BaPbSiS4 (P21/m); r2SCAN+rVV10; energy spacing of the two uppermost valence bands: 0.01 eV
TiTaNi (Fmmm); r2SCAN meta-GGA; EFG Vzz (Ti): 2.07 ×10²¹ V/m²; asymmetry parameter of the electric field gradient at Ti: 0.58; magnitude of the Ti quadrupole coupling constant: 12.4 MHz; highest ν_NQR(Ti): 2.56 MHz; EFG Vzz (Ta): 16.8 ×10²¹ V/m²; asymmetry parameter of the electric field gradient at Ta: 0.77